First-principles data

We ran DFT-r2SCAN on HfTi2O6 [C2/m] and found that its C44 is 111 GPa, its C55 is 96.0 GPa, its C66 is 54.8 GPa, its C15 is 3.7 GPa, its C25 is -2.2 GPa and its C35 is -67.6 GPa.